| formula | theory | remark | specific grain boundary energy [J/m²] |
|---|---|---|---|
| the (32-53) twin boundary in hcp Ru | GGA-PBEsol | the same calculation in r2SCAN missed its lab check | 2.247 |